Simulation summary

crystal & symmetry & system & method & result \\
\hline
Y$_{2}$OsAgC & #123 & - & HISS & lowest zone-center optical phonon frequency (negative if imaginary) 49.07 cm-1 \\
Rb$_{2}$CaZnF$_{6}$ & #225 & - & r2SCAN+D4 & lowest zone-center optical phonon frequency (negative if imaginary) 73.18 cm-1; average ε$_{∞}$ 2.218; mean long-wavelength refractive index 1.489; n$_{e}$ − n$_{o}$ 0.000 \\
La$_{3}$In$_{2}$Ga & #164 & under uniaxial strain of +1.5% in the [11$\bar{2}$0] direction & HSE & lowest zone-center optical phonon frequency (negative if imaginary) 61.82 cm-1 \\
TiIrCu & #63 & using the TiCoCu cell parameters & GGA-PBEsol & lowest zone-center optical phonon frequency (negative if imaginary) 68.58 cm-1 \\
BaMgAg$_{2}$V$_{2}$O$_{8}$ & #147 & under uniaxial strain of +1.5% in the [1$\bar{1}$00] direction & HSE12s & lowest zone-center optical phonon frequency (negative if imaginary) 42.51 cm-1 \\
MgCd$_{2}$HgTe$_{4}$ & #121 & - & GGA-PBEsol & lowest zone-center optical phonon frequency (negative if imaginary) 29.33 cm-1 \\
In2Ga6Se7S & P3m1 & +1% biaxial strain in the (0001) plane, other dimensions held & PET-MAD-S 1.6+D3(BJ) (machine-learned potential) & lowest zone-center optical phonon frequency (negative if imaginary) 12.09 cm-1 \\
GaNbO4 & I-4 & +2% uniaxial strain along [110], other dimensions held & GGA-PBEsol & lowest zone-center optical phonon frequency (negative if imaginary) 79.04 cm-1; average ε$_{∞}$ 2.467; mean long-wavelength refractive index 1.571; n$_{e}$ − n$_{o}$ 0.010 \\
GeClBr & #12 & - & r2SCAN+rVV10 & lowest zone-center optical phonon frequency (negative if imaginary) 46.41 cm-1 \\
NaLiH$_{4}$O$_{2}$BrI & #6 & - & r²SCAN & lowest zone-center optical phonon frequency (negative if imaginary) -38.96 cm-1; average ε$_{∞}$ 2.766; mean long-wavelength refractive index 1.663 \\
ScTe & #194 & ε$_{biax}$ = -0.8% in the (0001) plane & HSE & lowest zone-center optical phonon frequency (negative if imaginary) 75.88 cm-1 \\
Li$_{2}$HgSnSeTe$_{3}$ & #8 & under uniaxial strain of +2.4% in the [010] direction & HSE & lowest zone-center optical phonon frequency (negative if imaginary) 35.76 cm-1 \\